DFT results

Crystal, System, Theory, Remark, ⁶⁷Zn C_Q [MHz]
low-density amorphous structure of InGaZnO4 at 5.53 grams per cubic centimetre, "Zn atom (bonded to 4 O; to 3 O without the defect; 3.53 Å from the defect) at an O vacancy holding one H (charge +1; as H on metal; the missing O was bonded to 2 In, 1 Ga and 1 Zn; nearest metals Ga at 1.8 Å, In at 2.2 Å, In at 2.6 Å, Zn at 3.6 Å and Zn at 3.7 Å)", HSE06 on r2SCAN geometries, such values missed their lab check; a learned potential made the glass; includes a lasting rearrangement of the glass, -34.9
a-In–Ga–Zn–O with cation ratio In:Ga:Zn = 1:1:2, "Zn atom (bonded to 4 O; to 5 O without the defect; 3.99 Å from the defect) at an O vacancy holding one H (charge -1; as H on metal; the missing O was bonded to 2 In and 2 Zn; nearest metals Zn at 1.6 Å, In at 1.9 Å, Zn at 2.3 Å, In at 2.8 Å and Zn at 3.5 Å)", HSE06 on r2SCAN geometries, "such values missed their lab check; a learned potential made the glass; metals trap two of the electrons, and in HSE06 such forms are almost never as stable as charge +1; the sign means little, as η is near 1", 11.3
amorphous In-Ga-Zn oxide (In:Ga:Zn = 4:2:3), "Zn atom (bonded to 4 O at 1.94 to 2.06 Å), defect-free, quenched sample 3", HSE06 on r2SCAN geometries, such values missed their lab check; a learned potential made the glass, 27.8
amorphous In-Zn oxide (In:Zn = 1:3), "Zn atom (bonded to 4 O; to 5 O without the defect; 2.11 Å from the defect) at an O vacancy holding two H (charge +2; as one H on metal and a hydroxyl; the missing O was bonded to 2 In and 2 Zn; nearest metals Zn at 1.8 Å, Zn at 2.3 Å, In at 2.5 Å, In at 2.6 Å and Zn at 2.8 Å)", LAK on r2SCAN geometries, such values missed their lab check; a learned potential made the glass, 36.3